First-principles data

* pyrochlore Lu2Mn2O7: r²SCAN+U vibrational free energy (50 K) 70 meV/atom, vibrational free energy (100 K) 69 meV/atom, vibrational free energy (200 K) 60 meV/atom, vibrational free energy (298 K) 45 meV/atom, vibrational free energy (600 K) -37 meV/atom, vibrational free energy (1000 K) -201 meV/atom
* CrP4O12 in P-1: r²SCAN+U vibrational free energy (50 K) 100 meV/atom, vibrational free energy (100 K) 99 meV/atom, vibrational free energy (200 K) 92 meV/atom, vibrational free energy (298 K) 80 meV/atom, vibrational free energy (600 K) 13 meV/atom, vibrational free energy (1000 K) -126 meV/atom
* face-centered tetragonal In: r²SCAN vibrational free energy (50 K) 7 meV/atom, vibrational free energy (100 K) -6 meV/atom, vibrational free energy (200 K) -50 meV/atom, vibrational free energy (298 K) -105 meV/atom, vibrational free energy (600 K) -320 meV/atom, vibrational free energy (1000 K) -666 meV/atom
* SrAlGeH in P3m1: r²SCAN vibrational free energy (50 K) 72 meV/atom, vibrational free energy (100 K) 69 meV/atom, vibrational free energy (200 K) 54 meV/atom, vibrational free energy (298 K) 32 meV/atom, vibrational free energy (600 K) -72 meV/atom, vibrational free energy (1000 K) -263 meV/atom